With HSE06 ΔSCF on r2SCAN+rVV10 geometries, we obtain for an O atom (in H3O3Si; bonded to H and O; accepting an H bond from O, donating an H bond to O) of the adsorbed product of the step O-SiH3* + O3 → O-SiH2(OOOH)* (earlier: SiH3(NiPr2) binds at O-H and loses NiPr2 as HNiPr2) on α-cristobalite SiO2(101) with 4.9 single silanols per nm² (coverage 0.61 per nm²) (remark: its lab check passed, but had no case like this; the product may have lower forms; less sure, as electrons probably drifted into a level that the hole pulls down) a BE(O 1s) relative to E_vac of the surface prior to adsorption (single-line experimental calibration) of 539.76 eV and an oxygen 1s core-electron binding energy shift (ΔCEBE) from the same level in the substrate of 1.80 eV.
With r2SCAN ΔSCF on r2SCAN+rVV10 geometries, we obtain for an O atom (bonded to H and C, and to Hf of the surface) of intact adsorbed CF3COOH on amorphous HfO2 with 6.7 OH groups/nm² (adsorbed at an areal density of 0.84/nm²) (remark: its lab check passed, but had no case like this; one small patch, and a learned potential made the glass; at best metastable, as a reacted form is lower; a bond of the surface opens) a BE(O 1s) relative to E_vac of the surface prior to adsorption (single-line experimental calibration) of 537.62 eV, an oxygen 1s core-electron binding energy shift (ΔCEBE) from the same level in the substrate of 3.27 eV, an O 1s CLS in the initial-state approximation, relative to the substrate peak of 2.02 eV and a core-hole screening contribution to the O 1s BE shift relative to the substrate signal of 1.25 eV.
Calculations on a surface O atom (bonded to H and 2 Al, and to Ga of the adsorbate; donating 2 H bonds to O; level with the adsorbate-free surface's top heavy atom) beside intact adsorbed GaF3 on surface-hydroxylated (0001) α-Al2O3 (areal density of bridging OH = 15.3 nm⁻²) (adsorbed at an areal density of 0.73/nm²) with PBEsol ΔSCF on r2SCAN+rVV10 geometries (remark: its lab check passed, but had no case like this) yield a BE(O 1s) relative to E_vac of the surface prior to adsorption (single-line experimental calibration) of 536.96 eV and an oxygen 1s core-electron binding energy shift (ΔCEBE) from the same level in the substrate of 2.62 eV.